Compound & Space group & System & Functional & Remark & Result \\
\hline
trigonal Ni3Cu2Al & P-3, trigonal & H_{i} (q = 0), 36-atom cell & r2SCAN & - & largest shift of a host atom 0.033 Å \\
monoclinic In3Ga3PSb5 & Cm, monoclinic & - & rev-vdW-DF2 & doubtful: the k-points may have missed a band edge, or a crossing of bands & theoretical gap between filled and empty levels 0.104 eV \\
α-VIr(100) surface & - & 11.5 Å film & HSE12s & - & density of states within about 0.2 eV of the Fermi level 0.609 states/eV per atom \\
MgHfBi & P4/nmm & - & PET-OMat-S (machine-learned potential) & - & elastic constant C44 16.08 GPa; Poisson's ratio (Hill average) 0.332; longitudinal speed of sound in a polycrystal 3.128 km/s; transverse speed of sound in a polycrystal 1.570 km/s; elastic Debye temperature 180.3 K \\
cubic V15Al & Pm-3m, cubic & Va_{V} (q = 0) (site 2 of 4), 32-atom cell & r2SCAN & - & mean outward shift of the defect site's first shell of neighbours -0.163 Å; largest shift of a host atom 0.167 Å \\
TiTaRuAl5 & P4/mmm & - & HSE06 & - & theoretical band gap 0.0 eV \\
trigonal BaScP2O8 & P-3m1, trigonal & Va_{P} (q = 0), 36-atom cell & HSEsol & - & density of states within about 0.4 eV of the Fermi level 0.280 states/eV per atom \\
tetragonal BaV2P2 & I4/mmm, tetragonal & - & r2SCAN+SOC & - & density of states within about 0.4 eV of the Fermi level 0.644 states/eV per atom \\
rhombohedral V3Mo3Si2 & R32, rhombohedral & - & BEEF-vdW & - & density of states within about 0.4 eV of the Fermi level 0.543 states/eV per atom \\
tetragonal CoPt2Al & P4/mmm, tetragonal & Pb_{Al}, 1 in 8 & r2SCAN & doubtful & density of states within about 0.4 eV of the Fermi level 0.414 states/eV per atom; net spin moment of the cell 15.8 μB \\
Cs2HgSnTe4 & I-42m & - & PET-OMat-S (machine-learned potential) & - & lowest optical phonon at the zone centre (negative if imaginary) 26.34 cm⁻¹ \\
tetragonal MgLaRu2Ge2 & P4mm, tetragonal & Ag_{Ru}, 1 in 8 & HSE06 & - & density of states within about 0.4 eV of the Fermi level 0.353 states/eV per atom \\
rhombohedral Sc4Pd2CuIn(10-10) surface & R-3m, rhombohedral & 5.4 Å film & HSE06 & - & theoretical band gap 0.0 eV \\
tetragonal LaPt3B & P4mm, tetragonal & Au_{Pt} (9-fold site), 16.7% Au & optB86b-vdW & - & density of states within about 0.4 eV of the Fermi level 0.410 states/eV per atom \\
cubic ordered Mg0.5Zn0.5La(110) surface & Fm-3m, cubic & 8.0 Å film & PBEsol & - & density of states within about 0.2 eV of the Fermi level 0.947 states/eV per atom \\
monoclinic Cu2HfSe2Te & C2/m, monoclinic & - & optB88-vdW & - & hole mass (harmonic mean over directions) 0.277 m_e \\
orthorhombic ordered Ga0.25Al0.75P0.5As0.5 & Amm2, orthorhombic & - & PET-OMat-S (machine-learned potential) & - & energy of formation -0.5 eV per atom \\
Zr2TiNbN4 & P4mm & C substituting for N (next to 4 Nb, 1 Ti and 1 Zr), 1 in 16 & SevenNet-l3i5 (machine-learned potential) & - & substitution energy 0.8 eV \\
orthorhombic CaLa2Ni2(110) surface & Cmmm, orthorhombic & 12.1 Å film & HSE06 & - & theoretical band gap 0.0 eV \\
orthorhombic TaWMoP3 & Pmm2, orthorhombic & Va_{Ta} (q = 0) (site 1 of 2), 48-atom cell, from the pure elements & PBEsol & - & defect formation energy 3.1 eV \\
rhombohedral FeCo3Ni3 & R3m, rhombohedral & - & r2SCAN & - & net moment 1.5 μB per atom \\
Ti6SiC2F6 & P-31m & - & rMS-RPBEl & doubtful: it includes the strain energy of another functional's geometry & energy of mixing from Ti2CF2 and Ti2SiF2 in the P-3m1 structure 134.8 meV/atom \\
trigonal RuCoPbO6(11-20) surface & P312, trigonal & 10.1 Å film & PBEsol & - & surface energy 0.8 J/m² \\
tetragonal Sc3AuAl2 & P4/mmm, tetragonal & - & PET-OMat-S (machine-learned potential) & - & bulk modulus 81 GPa \\